crystal	symmetry	method	result
Br8In3Na3Pb	R-3m, No. 166	r2SCAN+rVV10	principal component of the electric field gradient at the indium site -1.98 ×10²¹ V/m²; In quadrupolar asymmetry parameter η_Q 0.02; modulus of the indium nuclear quadrupole coupling e²Qq/h 36.9 MHz; highest ν_NQR(In) 6.16 MHz
Sr4Te3Se	P2/c	r2SCAN+rVV10	principal component of the electric field gradient at the selenium site -0.87 ×10²¹ V/m²; Se quadrupolar asymmetry parameter η_Q 0.65
C19H18N2O	Cc	r2SCAN+rVV10	principal component of the electric field gradient at the oxygen site -14.1 ×10²¹ V/m²; O quadrupolar asymmetry parameter η_Q 0.50; modulus of the oxygen nuclear quadrupole coupling e²Qq/h 8.76 MHz; highest ν_NQR(O) 2.52 MHz
AuGaHf4N2	P-6m2, No. 187	r2SCAN	principal component of the electric field gradient at the gallium site -15.5 ×10²¹ V/m²; Ga quadrupolar asymmetry parameter η_Q 0.00; modulus of the gallium nuclear quadrupole coupling e²Qq/h 64.2 MHz; highest ν_NQR(Ga) 32.1 MHz; principal component of the electric field gradient at the nitrogen site -0.48 ×10²¹ V/m²; N quadrupolar asymmetry parameter η_Q 0.00
BaNbS4Tl	Pnma, No. 62	r2SCAN+rVV10	principal component of the electric field gradient at the niobium site -1.37 ×10²¹ V/m²; Nb quadrupolar asymmetry parameter η_Q 0.17; modulus of the niobium nuclear quadrupole coupling e²Qq/h 10.6 MHz; highest ν_NQR(Nb) 1.76 MHz
cotunnite (PbCl2)	Pnma	r2SCAN+rVV10	principal component of the electric field gradient at the lead site 4.70 ×10²¹ V/m²; Pb quadrupolar asymmetry parameter η_Q 0.09
Ni5SbZn2	I4/mmm, No. 139	r2SCAN	principal component of the electric field gradient at the zinc site -1.50 ×10²¹ V/m²; Zn quadrupolar asymmetry parameter η_Q 0.00; modulus of the zinc nuclear quadrupole coupling e²Qq/h 4.44 MHz; highest ν_NQR(Zn) 1.33 MHz; principal component of the electric field gradient at the antimony site 1.21 ×10²¹ V/m²; Sb quadrupolar asymmetry parameter η_Q 0.00
ILi2O6Tl	R3, No. 146	r2SCAN	principal component of the electric field gradient at the thallium site 6.03 ×10²¹ V/m²; Tl quadrupolar asymmetry parameter η_Q 0.00; principal component of the electric field gradient at the iodine site -0.091 ×10²¹ V/m²; I quadrupolar asymmetry parameter η_Q 0.00; modulus of the iodine nuclear quadrupole coupling e²Qq/h 1.51 MHz; highest ν_NQR(I) 0.454 MHz
AlCoFe2	Pmmm, No. 47	r2SCAN	principal component of the electric field gradient at the cobalt site -2.61 ×10²¹ V/m²; Co quadrupolar asymmetry parameter η_Q 0.81; modulus of the cobalt nuclear quadrupole coupling e²Qq/h 26.5 MHz; highest ν_NQR(Co) 5.29 MHz; principal component of the electric field gradient at the aluminum site 0.80 ×10²¹ V/m²; Al quadrupolar asymmetry parameter η_Q 0.10
AuGa2Sr8	C2/m, No. 12	r2SCAN	principal component of the electric field gradient at the gallium site -4.91 ×10²¹ V/m²; Ga quadrupolar asymmetry parameter η_Q 0.70; modulus of the gallium nuclear quadrupole coupling e²Qq/h 20.3 MHz; highest ν_NQR(Ga) 10.9 MHz
Ti2VSbN	Cmcm	r2SCAN	principal component of the electric field gradient at the nitrogen site -0.39 ×10²¹ V/m²; N quadrupolar asymmetry parameter η_Q 0.71; modulus of the nitrogen nuclear quadrupole coupling e²Qq/h 0.191 MHz; highest ν_NQR(N) 0.177 MHz
LuBr3	C2/m	r2SCAN+rVV10	principal component of the electric field gradient at the lutetium site 0.66 ×10²¹ V/m²; Lu quadrupolar asymmetry parameter η_Q 0.32; modulus of the lutetium nuclear quadrupole coupling e²Qq/h 55.4 MHz; highest ν_NQR(Lu) 11.7 MHz